First-principles data

[r2SCAN meta-GGA] missing O atom with S added, near the boundary of amorphous HfO2 on amorphous In2O3, d_int = 2.0 Å (in a-HfO2, from interface #1) (remark: one site in one model; includes a wider rearrangement of the stack; the same calculation in HSE06 missed its lab check): (+4/+2) charge transition level above the a-In2O3 VBM = 1.09 eV